{"formula": "Co at the Σ5 (210)[001] symmetric tilt grain boundary in bcc Nb", "case": "substituting for Nb 1.2 Å from the boundary plane, one solute atom per 0.98 nm²", "xc": "r2SCAN", "remark": "this method missed its lab check; the two sides sheared, so it depends on the coverage", "segregation energy relative to a substitutional site in bulk Nb (negative = favorable segregation) [eV]": -0.11}
{"formula": "Σ15 (5-12)[11-2] symmetric tilt grain boundary in fcc Rh", "xc": "r2SCAN", "d_min(Rh-Rh) [angstrom]": 2.33}